SevenNet-l3i5+D3(BJ) (machine-learned potential) run on O3S (P21/c, no. 14), under biaxial strain of +2.25% in the (001) plane (remark: without LO-TO splitting) finished: top optical phonon = 1429 cm⁻¹
MACE-MPA-0 (machine-learned potential) run on C2SiTa2Zr (P63mc, no. 186) (remark: without LO-TO splitting) finished: top optical phonon = 588 cm⁻¹
PET-OMAD-S (machine-learned potential) run on insizwaite (Bi2Pt) (remark: without LO-TO splitting) finished: top optical phonon = 141 cm⁻¹
BEEF-vdW run on AgNb2 (I4/mcm, no. 140) (remark: without LO-TO splitting) finished: top optical phonon = 267 cm⁻¹